Calculations on potassium titanium fluoride (K<sub>2</sub>TiF<sub>6</sub>) (P-3m1) with r²SCAN+rVV10 yield a low-frequency dielectric constant of 7.1.
With PBEsol, we obtain for lithium tantalum fluoride (LiTaF<sub>6</sub>) (Fm-3m) a low-frequency dielectric constant of 6.0.
With HSE06, we obtain for Li2GeO3 (Cmc21) a low-frequency dielectric constant of 6.5. In experiments on it, the static permittivity is 9.5 (single crystal, SAW substrate).
Calculations on barium bismuth chloride (Ba<sub>2</sub>BiCl) (R-3m) with r²SCAN+rVV10 yield a low-frequency dielectric constant of 16.3.
Calculations on calcium bismuth bromide (Ca<sub>2</sub>BiBr) (R-3m) with r²SCAN+rVV10 yield a low-frequency dielectric constant of 16.2.
Calculations on Rb2PbF6 (P-3m1) with r²SCAN yield a low-frequency dielectric constant of 7.1.
With r²SCAN, we obtain for cubic K2LiAlF6 (Fm-3m) a low-frequency dielectric constant of 6.9.